LAK on r2SCAN geometries run on amorphous Ga-Zn-O with Ga:Zn = 1:5, Zn atom (with a share of the trapped electrons; neighbours O at 2.01 and 2.04 Å; H at 1.77 Å; nearest metal Ga at 2.41 Å; 1.25 Å from the defect) at an O vacancy with one H 2.3 Å away (charge -1; as H on metal; the missing O was bonded to 1 Ga and 3 Zn; the metals nearest to the vacant site are Zn at 1.3 Å, Ga at 1.5 Å, Zn at 2.0 Å, Zn at 2.4 Å and Zn at 3.5 Å) (remark: such values missed their lab check; a learned potential made the glass; metals trap two of the electrons, and in HSE06 such forms are almost never as stable as charge +1) finished: zinc-67 quadrupolar coupling C_Q = -15.4 MHz, asymmetry η_Q of the quadrupole coupling tensor = 0.41